First-principles data

According to r²SCAN, Sn2CdZnLa3 (Imm2, no. 44) has an average distance from Cd to its 3 nearest neighbors of 2.747 Å.

At the r²SCAN level, CdZn3Pt4Ba4 (Imm2, no. 44) shows an average distance from Cd to its 3 nearest neighbors of 2.711 Å.

At the r²SCAN level, Cd3ZnCa4Si4 (Imm2, no. 44) shows an average distance from Cd to its 3 nearest neighbors of 2.572 Å.